Simulation summary

HSE06-D3(BJ)//r²SCAN+rVV10 gives the etch step (*Si)2(*SiF)SiF + F2(g) → (*Si)2SiF2 + *SiF2 (F2 breaking the Si-Si dimer bond; biaxially strained by +2%) on dimerized Si(100)-(2×1) with one terminal Si-F bond per dimer atom (1.23 nm² supercell) (remark: not checked against measurements) a reaction energy from separated reactants to product of -8.34 eV.

ωB97X-D3(BJ) predicts that a gas-phase ligand-exchange intermediate (reactants Rh(CH2CHCH2)(CO)2 + Si2H6, products RhH(CO)2 + CH2CHCH2SiH2SiH3) (S = 0, its only reacting bonds being the original Rh–C and the newly formed Rh–H) has an entropy change from the isolated reactants at 298 K and 1 bar of -161.7 J/(mol K), a length of the additional Rh-Si bond between the two reactants of 2.35 Å, a Mayer bond order of the additional Rh–Si bond between the two reactants of 0.80 and a Hirshfeld group charge Q of the atoms originating from the first reactant of 0.25 e.

rev-vdW-DF2//r²SCAN+rVV10 gives the reaction O-H* + Hf(NMe2)4 → O-Hf(NMe2)3* + HNMe2 (Hf(NMe2)4 = tetrakis(dimethylamido)hafnium) at a full inhibitor layer of trimethoxy(phenyl)silane (bound by SiPh(OMe)3 + H* → SiC8H11O2* + CH4O; 2.5 per nm²) on amorphous HfO2 with 6.7 OH per 100 Å² of surface (1.19 nm² surface unit cell) (remark: not checked against measurements; from a constrained structure, not a true saddle; one patch of a glass that a learned potential made) a TS energy relative to separated reactants of 3.90 eV, a reaction barrier from the adsorbed state of 4.61 eV and a change in transition-state energy on inhibition, inhibited minus uninhibited, most favourable site on each surface of 5.57 eV.

HSE06 (partly with r²SCAN force constants) + T-matrix and Boltzmann transport predicts that H_{i} in MgO (magnesium oxide) (q = +1, n_def = 1 × 10²⁰ cm⁻³, no scattering by free carriers) (remark: the same calculation in r2SCAN missed its lab check on dopants that give free carriers; the defect's scattering is probably a little low) has a LTC at 300 K with the defect modelled as massless and altering only the interatomic force constants of 43.9 W m⁻¹ K⁻¹.

PBEsol gives Re_{Al} in Al (aluminum) (remark: this method missed its lab check) a relaxation volume ΔV_rel of -8.8 Å^3, a formation energy sensitivity to equibiaxial tensile strain in the (111) plane, ∂E_form/∂ε of 50 meV/% and a strain derivative of the defect formation energy under uniaxial tension along [100] of 13 meV/%.

r²SCAN-D4/SMD//B3LYP-D4 with 12 explicit outer waters predicts that the aqueous half-reaction [WO(OH)3(H2O)2] + e⁻ ⇌ [W(OH)5(H2O)]⁻ (remark: the method's mean absolute error on like measurements is 0.30 V) has a standard reduction potential on the SHE scale of -1.46 V.

RPBE//rev-vdW-DF2 gives the reaction Al(CH3)2Cl2* + Cu* → Al(CH3)Cl2* + Cu(CH3)* on Al-terminated θ-CuAl2(001) (remark: this method puts whole depositions too far uphill; the surface itself rearranges) a reaction energy relative to isolated adsorbed species, without coadsorbate interactions of -0.34 eV.

RPBE on rescaled r²SCAN geometries predicts that a free-standing 1.1 nm thick (100) film of CoSi (space group P213) (20 atomic layers, both faces Co/Si-terminated and cut 0.87 Å above the next Co/Si layer, with 5.2 F atoms/nm² adsorbed in an ordered layer on the top face) (remark: functionals differ widely on its moments) has a density of states at the Fermi energy per conductor atom of 0.570 states/(eV atom).